Computed values

crystal, symmetry, case, method, mode kinetic energy fraction on N at 2.11 Å from the defect's Mg, fraction of the mode's kinetic energy localized on the defect's Mg atom, kinetic energy fraction of the mode localized on a N atom near the defect
wurtzite GaN, P63mc, "Fe on Ga's site next to Mg on Ga's site, charge 0, Cs symmetry, local vibrational mode: the highest of 3, mainly a stretch of N-Mg, in a phonon gap", r²SCAN, 0.57, 0.15, 0.11